Simulation summary

Task: estimate the optB88-vdW//r²SCAN+rVV10 result for the reaction Mo(NMe2)4 → C8H23MoN4* + H* (by C-H scission; Mo(NMe2)4 = tetrakis(dimethylamido)molybdenum) on bare W(110) surface (1.13 nm² supercell) (remark: r2SCAN+rVV10 missed its lab check on barriers; other bonds change too).
Answer: transition-state energy (relative to the separated reactants) -3.64 eV

Task: estimate the rev-vdW-DF2//r²SCAN+rVV10 result for the reaction Ru(tmm)(CO)3 → Ru(tmm)(CO)2* + CO* (Ru(tmm)(CO)3 = tricarbonyl(trimethylenemethane)ruthenium) at a full inhibitor layer of trimethylamine (bound by NMe3 → C3H8N* + ½ H2; 3.2 per nm²) on bare Ru(0001) (1.57 nm² cell) (remark: not checked against measurements; other bonds change too; the inhibitors move aside, over an unknown barrier; the top may be a constrained point on the way into the layer).
Answer: transition-state energy (relative to the separated reactants) 1.00 eV and shift of the transition-state energy by the inhibitor (inhibited less uninhibited surface, each at its best site) 4.33 eV

Task: estimate the ωB97M-V//r²SCAN+rVV10 result for the reaction O-[C3H9Si]* + Ru(EtCp)2 → O-Ru(EtCp)* + [C3H9Si]EtCp (Ru(EtCp)2 = bis(ethylcyclopentadienyl)ruthenium) at a full inhibitor layer of (dimethylamino)trimethylsilane (bound by SiMe3(NMe2) + H* → SiC3H9* + C2H7N; 2.8 per nm²) on a-SiO2 with a surface OH coverage of 4.1 per nm² (1.45 nm² supercell) (remark: not checked against measurements; from a constrained structure, not a true saddle; one patch of a glass that a learned potential made; the slab has a lower form).
Answer: transition-state energy (relative to the separated reactants) 4.21 eV and activation barrier (from the adsorbed state) 4.99 eV

Task: estimate the optB88-vdW//r²SCAN+rVV10 result for the reaction Mo(CO)6 → Mo(CO)5* + CO at a full inhibitor layer of pivalic acid (bound by tBuCOOH + NH2* → C5H9O2* + NH3; 3.4 per nm²) on a-Si3N4 surface bearing 4.3 NH2 groups and 4.3 NH groups per nm² (1.16 nm² supercell) (remark: not checked against measurements; from a constrained structure, not a true saddle; its edge-sharing tetrahedra may be unusually reactive; one patch of a glass that a learned potential made; the slab has a lower form).
Answer: transition-state energy (relative to the separated reactants) 5.53 eV, activation barrier (from the adsorbed state) 6.03 eV and shift of the transition-state energy by the inhibitor (inhibited less uninhibited surface, each at its best site) 5.10 eV

Q: What does r²SCAN+rVV10 give for the reaction [C4H9O3P]H* + MoCl5 → [C4H9O3P]MoCl4* + HCl at a full inhibitor layer of butylphosphonic acid (bound by BuPO3H2 → PC4H10O3* + ½ H2; 5.6 per nm²) on bare TiN(100) (1.78 nm² cell) (remark: not checked against measurements; from a constrained structure, not a true saddle)?
A: The transition-state energy (relative to the separated reactants) is 4.81 eV.

Task: estimate the HSE06-D3(BJ)//r²SCAN+rVV10 result for the reaction O-[C4H12NSi]* + Mo(NMe2)4 → O-Mo(NMe2)3* + [C4H12NSi]NMe2 (Mo(NMe2)4 = tetrakis(dimethylamido)molybdenum) at a full inhibitor layer of bis(dimethylamino)dimethylsilane (bound by SiMe2(NMe2)2 + H* → SiC4H12N* + C2H7N; 1.8 per nm²) on a-Al2O3 with a surface OH coverage of 7.2 per nm² (1.11 nm² supercell) (remark: not checked against measurements; an unconfirmed saddle; its electronic state is in doubt; one patch of a glass that a learned potential made; the slab has a lower form).
Answer: transition-state energy (relative to the separated reactants) 2.17 eV and activation barrier (from the adsorbed state) 2.85 eV